DFT results

With BEEF-vdW on rescaled rev-vdW-DF2 geometries, we obtain for Mg substituting for one Cu atom at a depth of 3.6 Å in Cu(100) (remark: the same calculation in rev-vdW-DF2 missed its lab check on pure metals) an energy to replace one copper atom with magnesium using the elemental solids as reservoirs of -0.19 eV and a segregation energy ΔE_seg referenced to a like site 5.4 Å beneath the surface (negative values favour this site) of -0.02 eV.
Calculations on Hf substituting for one Si atom at a depth of 1.9 Å in Si-terminated TaSi2(10-12) with r2SCAN+rVV10 on rescaled rev-vdW-DF2 geometries (remark: the same calculation in rev-vdW-DF2 missed its lab check on pure metals) yield an energy to replace one silicon atom with hafnium using the elemental solids as reservoirs of 1.81 eV and a segregation energy ΔE_seg referenced to a like site 4.2 Å beneath the surface (negative values favour this site) of 0.20 eV.
With r2SCAN+rVV10 on rescaled rev-vdW-DF2 geometries, we obtain for N_Mo defect 1.7 Å beneath the Si-terminated hexagonal MoSi2(10-11) surface (N shifts off the site during geometry optimization) (remark: the same calculation in rev-vdW-DF2 missed its lab check on pure metals; metastable, as a structure with a displaced host atom lies lower) an E_subst for N replacing Mo, with μ(N) = E(NH3, gas) − (3/2)E(H2, gas) and μ(Mo) = E(solid Mo) per atom of 2.72 eV and a segregation energy ΔE_seg referenced to a like site 4.6 Å beneath the surface (negative values favour this site) of -1.99 eV.
Calculations on W in place of one Ti atom in the top plane of the Si/Ti-terminated C54-TiSi2(131) surface (shortest axis a, longest axis c) with rev-vdW-DF2 (remark: this method missed its lab check on pure metals) yield an energy to replace one titanium atom with tungsten using the elemental solids as reservoirs of 1.24 eV and a segregation energy ΔE_seg referenced to a like site 4.6 Å beneath the surface (negative values favour this site) of 0.61 eV.
With RPBE on r2SCAN geometries, we obtain for Rh at an W site in a-WN (site-averaged) (remark: not checked against measurements; a learned potential made the glass) a site-substitution energy against elemental bulk Rh and W of 0.76 eV.
With r2SCAN+rVV10 on rescaled rev-vdW-DF2 geometries, we obtain for As substituting for one Pt atom at a depth of 2.3 Å in Pt(111) (remark: the same calculation in rev-vdW-DF2 missed its lab check on pure metals) an E_subst for As replacing Pt, with μ(As) = E(AsH3, gas) − (3/2)E(H2, gas) and μ(Pt) = E(solid Pt) per atom of -1.07 eV and a segregation energy ΔE_seg referenced to a like site 4.6 Å beneath the surface (negative values favour this site) of -0.44 eV.
With r2SCAN+rVV10 on rescaled rev-vdW-DF2 geometries, we obtain for Pt substituting for one Si atom at a depth of 0.4 Å in Si-terminated NbSi2(10-12) (remark: the same calculation in rev-vdW-DF2 missed its lab check on pure metals) an energy to replace one silicon atom with platinum using the elemental solids as reservoirs of 0.51 eV and a segregation energy ΔE_seg referenced to a like site 4.1 Å beneath the surface (negative values favour this site) of -0.69 eV.
With RPBE on rescaled rev-vdW-DF2 geometries, we obtain for Sb_Sc in Al3Sc(111) (Al/Sc-terminated, site depth 4.9 Å) (remark: the same calculation in rev-vdW-DF2 missed its lab check on pure metals) an E_subst for Sb replacing Sc, with μ(Sb) = E(SbH3, gas) − (3/2)E(H2, gas) and μ(Sc) = E(solid Sc) per atom of 2.55 eV.
With PBEsol on r2SCAN geometries, we obtain for Si at an Cu site in a-Cu50Ta50 (site-averaged) (remark: not checked against measurements; a learned potential made the glass; only 2 sites gave a value) a site-substitution energy against elemental bulk Si and Cu of -1.21 eV.
With RPBE on rescaled rev-vdW-DF2 geometries, we obtain for C in place of one Si atom 1.5 Å below the Si-terminated CoSi2(111) surface (remark: the same calculation in rev-vdW-DF2 missed its lab check on pure metals; the thin clean slab is slightly more stable with its upper planes slid; a whole plane shifted sideways, so it may depend on the slab's size) a substitutional defect formation energy (μ_C from gaseous CH4 minus 2 H2, μ_Si from bulk solid Si) of 4.36 eV.
Calculations on S in place of one Mo atom in the top plane of the Mo(110) surface (S relaxes off the site) with BEEF-vdW on rescaled rev-vdW-DF2 geometries (remark: the same calculation in rev-vdW-DF2 missed its lab check on pure metals) yield a reaction energy for substituting S for Mo, consuming H2S(g) and releasing H2(g) and Mo(s) of -1.55 eV and a segregation energy ΔE_seg referenced to a like site 4.4 Å beneath the surface (negative values favour this site) of -2.86 eV.
Calculations on Mg substituting for one Al atom at a depth of 2.4 Å in Al(111) with r2SCAN+rVV10 on rescaled rev-vdW-DF2 geometries (remark: the same calculation in rev-vdW-DF2 missed its lab check on pure metals) yield an energy to replace one aluminum atom with magnesium using the elemental solids as reservoirs of 0.20 eV and a segregation energy ΔE_seg referenced to a like site 4.7 Å beneath the surface (negative values favour this site) of 0.01 eV.
Calculations on As_Si in CoSi(100) (Co/Si-terminated, site depth 3.0 Å) with BEEF-vdW on rescaled rev-vdW-DF2 geometries (remark: the same calculation in rev-vdW-DF2 missed its lab check on pure metals; the clean slab may be magnetic) yield an E_subst for As replacing Si, with μ(As) = E(AsH3, gas) − (3/2)E(H2, gas) and μ(Si) = E(solid Si) per atom of 0.68 eV.
With RPBE on rescaled rev-vdW-DF2 geometries, we obtain for one Cu solute atom at a substitutional site 1.7 Å under the FM Ni(100) surface (remark: the same calculation in rev-vdW-DF2 missed its lab check on pure metals) an energy to replace one nickel atom with copper, using solid copper and ferromagnetic solid nickel as reservoirs of 0.22 eV and a segregation energy ΔE_seg referenced to a like site 5.2 Å beneath the surface (negative values favour this site) of 0.06 eV.
With RPBE on rescaled rev-vdW-DF2 geometries, we obtain for Al in place of one Ni atom 4.2 Å below the Al/Ni-terminated NiAl(110) surface (remark: the same calculation in rev-vdW-DF2 missed its lab check on pure metals) an energy to replace one nickel atom with aluminum, using solid aluminum and ferromagnetic solid nickel as reservoirs of 1.61 eV.
With RPBE on rescaled rev-vdW-DF2 geometries, we obtain for N-substituted W(110) (one host atom replaced in the top layer) (N shifts off the site during geometry optimization) (remark: the same calculation in rev-vdW-DF2 missed its lab check on pure metals; metastable, as the impurity lies lower away from the site) an E_subst for N replacing W, with μ(N) = E(NH3, gas) − (3/2)E(H2, gas) and μ(W) = E(solid W) per atom of 1.08 eV and a segregation energy ΔE_seg referenced to a like site 4.4 Å beneath the surface (negative values favour this site) of -2.23 eV.
Calculations on Bi at an Ti site in a-Ti42C17N41 (site-averaged) with RPBE on r2SCAN geometries (remark: not checked against measurements; a learned potential made the glass) yield a site-substitution energy against elemental bulk Bi and Ti of 6.52 eV.
Calculations on substitutional P at the Si site 4.2 Å below the Si-terminated (011) surface of MnP-type RhSi (c > a > b cell setting) with RPBE on rescaled rev-vdW-DF2 geometries (remark: the same calculation in rev-vdW-DF2 missed its lab check on pure metals) yield an E_subst for P replacing Si, with μ(P) = E(PH3, gas) − (3/2)E(H2, gas) and μ(Si) = E(solid Si) per atom of 0.33 eV.
Calculations on Pt in place of one Si atom in the top plane of the Ru/Si-terminated CsCl-type RuSi(110) surface with r2SCAN+rVV10 on rescaled rev-vdW-DF2 geometries (remark: the same calculation in rev-vdW-DF2 missed its lab check on pure metals) yield an energy to replace one silicon atom with platinum using the elemental solids as reservoirs of 1.59 eV and a segregation energy ΔE_seg referenced to a like site 4.2 Å beneath the surface (negative values favour this site) of -1.19 eV.
Calculations on I substituting for one Pd atom at a depth of 3.9 Å in Pd(100) with BEEF-vdW on rescaled rev-vdW-DF2 geometries (remark: the same calculation in rev-vdW-DF2 missed its lab check on pure metals) yield an energy to replace one palladium atom with iodine, referred to gaseous HI less half a molecule of H2 and to solid palladium of 0.20 eV.
Calculations on Hf at an W site in a-W2N (site-averaged) with r²SCAN (remark: not checked against measurements; a learned potential made the glass) yield a site-substitution energy against elemental bulk Hf and W of -0.76 eV.
With r2SCAN+rVV10 on rescaled rev-vdW-DF2 geometries, we obtain for indium substituted for one aluminum atom 2.7 Å beneath the aluminum-terminated (110) surface of gamma TiAl (orientation given in four-atom-cell notation) (remark: the same calculation in rev-vdW-DF2 missed its lab check on pure metals; the slab may have a lower magnetic state) an E_subst for In replacing Al, with μ(In) = E(InH3, gas) − (3/2)E(H2, gas) and μ(Al) = E(solid Al) per atom of -1.54 eV and a segregation energy ΔE_seg referenced to a like site 5.5 Å beneath the surface (negative values favour this site) of -0.01 eV.
With r²SCAN, we obtain for Ga at an Ta site in a-Ta36Si14N50 (site-averaged) (remark: not checked against measurements; a learned potential made the glass; only 1 site gave a value) a site-substitution energy against elemental bulk Ga and Ta of 1.28 eV.
With r²SCAN, we obtain for Sn at an W site in a-W2C (site-averaged) (remark: not checked against measurements; a learned potential made the glass) a site-substitution energy against elemental bulk Sn and W of 1.92 eV.
With rev-vdW-DF2, we obtain for Si in place of one Ir atom 4.4 Å below the Ir(111) surface (remark: this method missed its lab check on pure metals) an energy to replace one iridium atom with silicon using the elemental solids as reservoirs of -0.18 eV.
With RPBE on rescaled rev-vdW-DF2 geometries, we obtain for Zn substituting for one Rh atom 2.2 Å beneath the stepped Rh(211) surface (remark: the same calculation in rev-vdW-DF2 missed its lab check on pure metals) an energy to replace one rhodium atom with zinc using the elemental solids as reservoirs of -0.70 eV and a segregation energy ΔE_seg referenced to a like site 4.5 Å beneath the surface (negative values favour this site) of -0.35 eV.
Calculations on Ta_Al in RhAl(110) (top surface layer, Al/Rh-terminated) with rev-vdW-DF2 (remark: this method missed its lab check on pure metals) yield an energy to replace one aluminum atom with tantalum using the elemental solids as reservoirs of 1.39 eV and a segregation energy ΔE_seg referenced to a like site 4.3 Å beneath the surface (negative values favour this site) of -0.12 eV.
Calculations on phosphorus replacing one tantalum atom 0.6 Å below the nitrogen-terminated (10-11) face of ε-phase TaN (P shifts off the site during geometry optimization) with RPBE on rescaled rev-vdW-DF2 geometries (remark: the same calculation in rev-vdW-DF2 missed its lab check on pure metals) yield an E_subst for P replacing Ta, with μ(P) = E(PH3, gas) − (3/2)E(H2, gas) and μ(Ta) = E(solid Ta) per atom of 0.95 eV.
Calculations on Ga in place of one Si atom 2.5 Å below the Si-terminated tetragonal WSi2(112) surface with RPBE on rescaled rev-vdW-DF2 geometries (remark: the same calculation in rev-vdW-DF2 missed its lab check on pure metals) yield an E_subst for Ga replacing Si, with μ(Ga) = E(GaH3, gas) − (3/2)E(H2, gas) and μ(Si) = E(solid Si) per atom of -0.36 eV and a segregation energy ΔE_seg referenced to a like site 4.4 Å beneath the surface (negative values favour this site) of 0.08 eV.
Calculations on Cu substituting for one Nb atom at a depth of 2.2 Å in Nb(110) with rev-vdW-DF2 (remark: this method missed its lab check on pure metals) yield an energy to replace one niobium atom with copper using the elemental solids as reservoirs of 0.76 eV and a segregation energy ΔE_seg referenced to a like site 4.6 Å beneath the surface (negative values favour this site) of 0.38 eV.
Calculations on Ge_Al in CoAl(110) (Al/Co-terminated, site depth 4.1 Å) with r2SCAN+rVV10 on rescaled rev-vdW-DF2 geometries (remark: the same calculation in rev-vdW-DF2 missed its lab check on pure metals; the slab may have a lower magnetic state) yield an energy to replace one aluminum atom with germanium using the elemental solids as reservoirs of 0.93 eV.
Calculations on Cl in place of one Ru atom 3.0 Å below the Ru(10-10) surface with rev-vdW-DF2 (remark: this method missed its lab check on pure metals) yield an energy to replace one ruthenium atom with chlorine, referred to gaseous HCl less half a molecule of H2 and to solid ruthenium of 4.37 eV and a segregation energy ΔE_seg referenced to a like site 4.6 Å beneath the surface (negative values favour this site) of 0.02 eV.